First-principles data

compound	symmetry	case	functional	result
ordered Ga₀.₅Al₀.₅Sb	P4̄m2	Sb 3d core level, reference: antimony, in space group 166	r2SCAN meta-GGA	core-level binding energy referenced to the VBM 527.56 eV; core-level shift -0.64 eV; core-level shift excluding final-state screening -1.10 eV; screening contribution to ΔEB 0.45 eV
stannite Cu₂CdSnS₄	-	Sn 3d5/2 core level	HSE06 hybrid DFT	core-level binding energy referenced to the VBM 483.28 eV
dehydroxylated pyrophyllite (Al₂Si₄O₁₁)	P1̄	Si 2p3/2 core level	HSE06 hybrid DFT	core-level binding energy referenced to the VBM 100.31 eV
SrZr4(PO4)6	R-3	P 2p3/2 core level	HSE06 hybrid DFT	core-level binding energy referenced to the VBM 129.90 eV
GeAs₂Te₄	R3̄m	Ge 3d5/2 core level	HSE06 hybrid DFT	core-level binding energy referenced to the VBM 29.21 eV
Ca₂CrNbO₆	P2₁/c	Nb 3d5/2 core level	r2SCAN+U	core-level binding energy referenced to the VBM 205.54 eV
Cu₂AlBS₄	I4̄	B 1s core level	HSE06 hybrid DFT	core-level binding energy referenced to the VBM 189.53 eV
YScO₃	Ibca	Y 3d core level, reference: yttrium, in space group 194	r2SCAN meta-GGA	core-level binding energy referenced to the VBM 154.35 eV; core-level shift -1.45 eV; core-level shift excluding final-state screening -3.87 eV; screening contribution to ΔEB 2.42 eV
CuInTe₂	I4̄2d	Te 3d core level, reference: NiTe2, in space group 164	r2SCAN meta-GGA	core-level binding energy referenced to the VBM 572.94 eV; core-level shift 0.32 eV; core-level shift excluding final-state screening -0.45 eV; screening contribution to ΔEB 0.77 eV
Mg₂ZnO₃	P3̄m1	Mg 2p core level, reference: magnesium, in space group 194	r2SCAN meta-GGA	core-level binding energy referenced to the VBM 48.01 eV; core-level shift -1.49 eV; core-level shift excluding final-state screening -3.68 eV; screening contribution to ΔEB 2.19 eV
Ca₂TiSiO₆	Fm3̄m	Ti 2p3/2 core level	HSE06 hybrid DFT	core-level binding energy referenced to the VBM 456.02 eV
La2Sn2O7	Fd-3m	O 1s core level	HSE06 hybrid DFT	core-level binding energy referenced to the VBM 526.39 eV
SnGe3O8	Immm	Ge 3d core level, reference: germanium, in space group 227	r2SCAN meta-GGA	core-level binding energy referenced to the VBM 29.57 eV; core-level shift 0.21 eV; core-level shift excluding final-state screening -0.72 eV; screening contribution to ΔEB 0.93 eV
ordered Mg₀.₂₅Zn₀.₇₅Se	P4̄3m	Zn 2p3/2 core level	HSE06 hybrid DFT	core-level binding energy referenced to the VBM 1018.09 eV
orthorhombic AgInS₂	-	In 3d core level, reference: indium, in space group 139	r2SCAN meta-GGA	core-level binding energy referenced to the VBM 444.21 eV; core-level shift 0.31 eV; core-level shift excluding final-state screening -0.60 eV; screening contribution to ΔEB 0.91 eV
Ca₃SiO	Imma	Ca 2p core level, reference: calcium, in space group 225	r2SCAN meta-GGA	core-level binding energy referenced to the VBM 345.87 eV; core-level shift -0.33 eV; core-level shift excluding final-state screening -1.17 eV; screening contribution to ΔEB 0.84 eV
C₄H₆F₄Li₂N₂O₁₁S₄	P1̄	C 1s core level, reference: graphite, in space group 194	r2SCAN meta-GGA	core-level binding energy referenced to the VBM 284.58 eV; core-level shift 0.18 eV; core-level shift excluding final-state screening -1.80 eV; screening contribution to ΔEB 1.98 eV
Sr₇Hf(BO₃)₆	R3̄	B 1s core level	HSE06 hybrid DFT	core-level binding energy referenced to the VBM 187.94 eV
Mg₂In₂Se₅	P3̄m1	In 3d core level, reference: indium, in space group 139	r2SCAN meta-GGA	core-level binding energy referenced to the VBM 444.47 eV; core-level shift 0.57 eV; core-level shift excluding final-state screening -0.32 eV; screening contribution to ΔEB 0.89 eV
delafossite CuAlO₂	R3̄m	Al 2p core level, reference: aluminium, in space group 225	r2SCAN meta-GGA	core-level binding energy referenced to the VBM 73.66 eV; core-level shift 0.96 eV; core-level shift excluding final-state screening -1.05 eV; screening contribution to ΔEB 2.01 eV
perovskite CaMoO₃	-	Ca 2p core level, reference: calcium, in space group 225	r2SCAN meta-GGA	core-level binding energy referenced to the VBM 346.26 eV; core-level shift 0.06 eV; core-level shift excluding final-state screening -1.91 eV; screening contribution to ΔEB 1.97 eV
Bi₂MgHfO₆	P2₁/c	Mg 2p core level, reference: magnesium, in space group 194	r2SCAN meta-GGA	core-level binding energy referenced to the VBM 48.35 eV; core-level shift -1.15 eV; core-level shift excluding final-state screening -3.12 eV; screening contribution to ΔEB 1.97 eV
InSbS3	Pnma	Sb 3d5/2 core level	HSE06 hybrid DFT	core-level binding energy referenced to the VBM 525.71 eV
chalcopyrite CdSiP₂	-	P 2p3/2 core level	HSE06 hybrid DFT	core-level binding energy referenced to the VBM 127.89 eV